formula & space group & system & theory & result & experiment \\
\hline
monoclinic ordered Cs1.5Rb0.5AuAs & Pm & - & r2SCAN meta-GGA & average nearest-neighbor distance at the 2-coordinate As site 2.501 Å & - \\
Ba4SnGeSeS7 & P1 & - & r2SCAN meta-GGA & cell volume per atom 29.6 Å^3/atom & - \\
monoclinic KGaSe2 & C2/c & +2.4% biaxial (001) strain at constant perpendicular cell length & r2SCAN meta-GGA & nearest-neighbor distance averaged over all atoms 2.655 Å; d_min(K–first shell) 3.335 Å; longest K–neighbour distance in the first coordination sphere 3.624 Å & - \\
orthorhombic ordered Cd0.5Hg0.5S0.5Te0.5 & Pmm2 & - & SOGGA & formation enthalpy -0.29 eV atom⁻¹ & - \\
cubic CoPdSi & F-43m & at the lattice parameters of IrPdSi & LDA (VWN) & net magnetization 0.00 Bohr magnetons per atom & - \\
gupeiite (Fe3Si) & - & -2.4% uniaxial strain parallel to [001] & DFT-LDA & net magnetization 0.98 Bohr magnetons per atom & unstrained Fe3Si (D0_3 (AlFe3 type), Fm-3m): saturation moment per atom 1.21 μB (6.5 K) \\
triclinic LiAgSc2Se3Te & P1 & - & DFT (PBEsol) & conduction-band effective mass 1.02 mₑ & - \\
hexagonal ordered Ti0.5Zr0.5B2 & P6/mmm & - & PET-OMAD-S (machine-learned potential) & formation enthalpy -1.09 eV atom⁻¹ & - \\